Calculated properties

Calculations on ZrNi2Si6 (#71) with HSE06 hybrid DFT yield an electronic DOS in a window of about ±0.4 eV centered on the Fermi energy of 0.310 states/eV per atom.
Calculations on a V_Hf^{×} center (site 2 of 2) in Hf2CSn (#160) (28-atom simulation cell, with respect to the elemental phases) with DFT (PBEsol) yield a formation enthalpy of 4.29 eV.
With r2SCAN meta-GGA, we obtain for a Ge_Sb center (5-fold site) in a sheet of InSb2S4F (1 out of 8) (remark: doubtful) a CBM depth below vacuum of 5.01 eV.
With BEEF-vdW, we obtain for a Ni_Rh center (site 1 of 2) in Ti6Rh7Al16 (#225) (1 out of 7) a ΔE_sub of 0.54 eV.
With r2SCAN meta-GGA, we obtain for a Sn_Al center in Ti2AlC MAX phase (#194) (dopant: Sn, 12.5%) a lattice parameter a of 3.066 Å, a c-axis lattice parameter of 13.72 Å, an average nearest-neighbor distance at the 12-coordinate dopant site of 2.991 Å and a relative variation of the volume per atom of 0.815 %.
With r2SCAN meta-GGA, we obtain for a neutral Sc vacancy (9-fold site) in Sc3IrGa3 (C2/m) (42-atom cell) an electronic DOS in a window of about ±0.4 eV centered on the Fermi energy of 0.618 states/eV per atom.
Calculations on a (110)-oriented film of TaAuAg (ca. 8 Å thick, outermost silver exchanged for cadmium) with r2SCAN meta-GGA yield a work function of 4.50 eV.
With r2SCAN meta-GGA, we obtain for a V_Co^{×} center (site 6 of 7) in Co13Ni3 (#38) (Ni-rich case, periodic cell with 32 atoms) a formation enthalpy of 1.84 eV.
With TM, we obtain for a Mn_W^{×} center in WCrMn4 (#216) (24-atom simulation cell, with respect to the elemental phases) (remark: doubtful: it includes the strain energy of another functional's geometry) a formation enthalpy of 0.47 eV.
With DFT-LDA, we obtain for a Ta_Hf^{×} center in HfTaC2 (#166) (calculated in a cell of 28 atoms) an electronic DOS in a window of about ±0.4 eV centered on the Fermi energy of 0.276 states/eV per atom.
With HSE06 hybrid DFT, we obtain for a Sc4CS3(100) slab (#139) (slab thickness = 7.6 Å) an electronic DOS in a window of about ±0.2 eV centered on the Fermi energy of 0.276 states/eV per atom.
With r²SCAN+rVV10, we obtain for a SrMgLaIn(110) slab (#216) (slab thickness = 5.6 Å) an electronic DOS in a window of about ±0.2 eV centered on the Fermi energy of 0.926 states/eV per atom.
Calculations on the (110) surface of Ir8Cu (I4/mmm) (11.4 Å film) with OFR2 (remark: doubtful: it includes the strain energy of another functional's geometry) yield a surface formation energy of 3.07 J/m2.
Calculations on IrNiCu2 (#99) with DFT-LDA (remark: doubtful: it includes the strain energy of another functional's geometry) yield a ΔH_f of 0.08 eV per atom.
Calculations on a neutral N vacancy (2-fold site) in BaN3Cl (P21/m) (30-atom cell) with DFT (PBEsol) yield a total spin magnetic moment of the cell of 1 Bohr magnetons.
Calculations on S substituting for O (4-fold site) in BaCoSe2O8 (R-3) (1 in 24) with PBEsol+DMFT yield a maximum dynamically screened moment of a d shell in the paramagnetic state of 2.865 Bohr magnetons and a largest instantaneous d-electron local moment of 2.892 Bohr magnetons.